Simulation summary

With TASK on r²SCAN+rVV10 geometries, we obtain for N-doped 2H-MoS2 (P63/mmc) with 1.56% of S sites substituted (5.8×10²⁰ cm⁻³) (periodically doped bulk layered solid, neutral dopants, cell held at the pristine r2SCAN+rVV10 size and shape, no spin-orbit interaction) (remark: not checked against measurements) a hole Fermi energy (Ev − EF) with the acceptors replaced by host atoms and their holes compensated by jellium of 0.334 eV. With LAK on r²SCAN geometries, we obtain for InSb (F-43m) with Ge replacing 3.12% of the Sb atoms (4.5×10²⁰ cm⁻³) (neutral dopant repeated periodically, cell clamped at the dopant-free r2SCAN+rVV10 lattice, SO coupling ignored) (remark: not checked against measurements) an E_VBM − EF of 0.195 eV and a height of the conduction-band minimum (CBM) above the Fermi energy of 0.509 eV. With DFT-r2SCAN, we obtain for InSb (F-43m) with Mg on 6.25% of the In sites (9.0×10²⁰ cm⁻³) (periodic array of neutral dopants, at the undoped r2SCAN+rVV10 lattice, no spin-orbit coupling) (remark: not checked against measurements) an EF depth below EV (undoped host in the RBA, same hole density p) of 0.307 eV and a g(EF) of the undoped host in the rigid-band model at equal hole concentration of 4.8e+21 per eV per cm³. Calculations on 1.4×10²¹ cm⁻³ Mg-doped GaAlAs2 (P-4m2 host, Ga-site dopant fraction 12.5%) (atomically ordered alloy, neutral dopants on a regular lattice, r2SCAN cell of the dopant-free crystal, SOC off) with TASK on r²SCAN geometries (remark: not checked against measurements) yield a hole Fermi energy (Ev − EF) with the acceptors replaced by host atoms and their holes compensated by jellium of 0.294 eV. With r²SCAN on r²SCAN+rVV10 geometries, we obtain for Sb-doped 2H-WSe2 (P63/mmc) with 2.08% of Se sites substituted (6.7×10²⁰ cm⁻³) (periodically doped bulk layered solid, neutral dopants, cell held at the pristine r2SCAN+rVV10 size and shape, no spin-orbit interaction) (remark: not checked against measurements; the sampled k-points may miss some valleys) an E_VBM − EF of 0.240 eV and a height of the conduction-band minimum (CBM) above the Fermi energy of 1.335 eV.